DFT results

When Tm-substituted polar orthorhombic Hf0.5Zr0.5O2 with Tm on 12.5% of cation sites and 3.12% of the O sites vacant to compensate it (0 GPa, Hf14Zr14Tm4O62 quasirandom supercell, single configuration) is calculated with r²SCAN+rVV10, the mean BEC of Tm is 3.90 e, the mean BEC of Hf is 5.16 e, the mean BEC of Zr is 5.28 e and the mean BEC of O is -2.61 e.